{"compound": "InGaZnO₄ quenched into the amorphous state at 270 K ps⁻¹", "system": "O atom (bonded to 3 In and 1 Zn; 3.01 Å from the defect) at an O vacancy holding two H (charge +2; as one H on metal and a hydroxyl; the missing O was bonded to 2 In, 1 Ga and 1 Zn; nearest metals Ga at 1.7 Å, Zn at 2.2 Å, In at 2.3 Å, In at 2.3 Å and In at 3.7 Å)", "method": "LAK on r2SCAN geometries", "remark": "such values missed their lab check; a learned potential made the glass", "nuclear quadrupole coupling constant C_Q of ¹⁷O [MHz]": 3.39}